{"formula": "olivine lithium manganese phosphate", "xc": "HSEsol", "remark": "not the ground state", "net magnetization [Bohr magnetons per atom]": 0.7}
{"formula": "ordered Sn0.5GeSi1.5N4", "sg": "No. 12", "xc": "DFT (PBEsol)", "remark": "doubtful", "ΔEf [eV atom⁻¹]": -0.4}
{"formula": "Sb2STe2", "case": "sheet", "xc": "SevenNet-l3i5 (machine-learned potential)", "remark": "without LO-TO splitting", "highest Γ-point phonon frequency [cm-1]": 242}
{"formula": "NaLaTi2O6", "sg": "I-42m", "xc": "PW91", "calculated band gap [eV]": 2.1}
{"formula": "ordered Sn0.125Ge0.75Si0.125", "sg": "No. 160", "case": "+1% biaxial strain parallel to (11-20)", "xc": "WC", "average volume per atom [Å³ per atom]": 25}
{"formula": "Fe2PtNi", "sg": "Pmmm", "case": "-1.2% uniaxial strain along [010]", "xc": "DFT-LDA", "density of states N(E) averaged over approximately EF ± 0.2 eV [states/eV per atom]": 0.712, "mean magnitude of the group velocity on the Fermi surface [10⁵ m/s]": 3.635, "spin polarization near EF [%]": -31.39, "maximum local spin moment [μ_B]": 2.572}
{"formula": "indium gallium arsenide In4Ga3As7", "sg": "No. 160", "case": "-3% biaxial strain parallel to (0001)", "xc": "DFT (PBEsol)", "average volume per atom [Å³ per atom]": 25}
{"formula": "gallium tin telluride GaSnTe2", "sg": "No. 123", "xc": "DFT (PBEsol)", "remark": "without LO-TO splitting", "highest Γ-point phonon frequency [cm-1]": 103}